Simulation summary

Compound & Symmetry & Functional & Lattice constant a [Å] & Lattice constant c [Å] & Density [g/cm³] & Mean distance to the nearest neighbour [Å] & Mean distance from V to its 12 nearest neighbours [Å] \\
\hline
V$_2$RhPt & P4/mmm, no. 123 & DFT (r2SCAN) & 3.813 & 3.766 & 12.13 & 2.680 & 2.685 \\